Computed values

## Au2GeLa (space group Cmcm)
PBE results
heat of formation: -0.68 eV atom⁻¹

## F6IRb (space group R-3)
PBE results
heat of formation: -1.94 eV atom⁻¹

## C40 NbSi2 (space group P6422)
r2SCAN results
mass density: 5.67 g cm⁻³
E_coh: 5.79 eV atom⁻¹
total DOS at the Fermi energy: 0.34 per eV per atom
measured: density 5.7 g/cm³ (hexagonal, 298 K)

## antiperovskite InNSc3
r2SCAN results
heat of formation: -1.27 eV atom⁻¹

## Y3SnBr5 (space group C2/m)
r2SCAN+rVV10 results
heat of formation: -1.75 eV atom⁻¹

## As2HgK4 (space group R-3m)
HSE06 results
calculated minimum direct energy gap: 1.49 eV

## Al3Ir5Ni3Si5 (space group P1)
r2SCAN results
average volume per atom: 12.8 Å³ per atom

## MnN4Ti3 (space group I4/mmm)
r2SCAN results
heat of formation: -1.59 eV atom⁻¹

## BaO5Ra4 (space group P63/mmc)
r2SCAN results
mass density: 8.11 g cm⁻³
E_coh: 4.77 eV atom⁻¹

## Mg2TeSe (space group P-6m2)
r2SCAN results
magnetic moment: 0.00 μ_B/atom

## BrClF2Pb2 (space group P4mm)
r2SCAN results
incompressibility: 45 GPa

## CoNbOs3Ta3 (space group R-3m)
r2SCAN results
incompressibility: 277 GPa

## ordered In0.5Ga0.5F3 (space group R-3)
r2SCAN results
heat of formation: -2.86 eV atom⁻¹

## HfNb2O9Sr3 (space group C2/c)
r2SCAN results
average volume per atom: 13.3 Å³ per atom

## tavorite FFeO4S (space group C2/c)
r2SCAN results
calculated minimum direct energy gap: 2.09 eV

## AgLuSe2 (space group P-3m1)
r2SCAN results
heat of formation: -1.35 eV atom⁻¹

## KMnO2 (space group Pmmn)
r2SCANh results
magnetic moment: 0.00 μ_B/atom

## F4O2P2 (space group P-1)
r2SCAN+D4 results
average volume per atom: 15.2 Å³ per atom

## Be2Co3CuSi2 (space group P-4m2)
r2SCAN results
magnetic moment: 0.24 μ_B/atom

## AgAs4InSi2 (space group I-4)
r2SCAN+rVV10 results
mass density: 5.16 g cm⁻³
energy relative to competing phases: 36 meV atom⁻¹
E_coh: 3.58 eV atom⁻¹

## Li4MgP2 (space group Pmm2)
LAK results
average volume per atom: 15.3 Å³ per atom

## BrCl4Cs2Pd (space group P4/mmm)
HSEsol results
heat of formation: -1.41 eV atom⁻¹

## alpha-O3Rh2
r2SCAN+U results
magnetic moment: 0.00 μ_B/atom

## GaO4Ta (space group P21212)
r2SCAN results
heat of formation: -2.64 eV atom⁻¹